Simulation summary

Crystal & Space group & System & Theory & Remark & Equilibrium activation energy for diffusion by the C vacancy mechanism, relative to its most stable site (Hf-rich limit) [eV] & Equilibrium Ea for C-vacancy-assisted diffusion from the ground-state site, C-rich [eV] \\
\hline
hafnium monocarbide & Fm-3m, #225 & dissolved Cd, chemical potentials bounded by the elemental phases or spontaneous vacancy formation, competing compounds not considered & PBEsol on r²SCAN geometries & the same calculation in r2SCAN missed its lab check & 3.55 & 5.22 \\